First-principles data

## YNi₂Rh₃ [Cmmm, No. 65]
GGA-PBE results
remark: doubtful: the cell and its end members may not have kept one structure
mixing energy relative to YNi₅ and YRh₅ in the P6/mmm structure: -6.640 meV atom⁻¹